We ran ωB97X-V on the exit-channel complex of the gas-phase WO(CH3)3Cl + Al(CH3)3 → WO(CH3)4 + Al(CH3)2Cl ligand exchange (total electron spin 0) and found that its length of the additional O-Al bond between the two reactants is 1.86 angstrom, its order of the additional oxygen-aluminum bond between the two reacting species from Mayer analysis is 0.67 and its sum of Hirshfeld charges on the atoms of the first reactant is 0.01 e.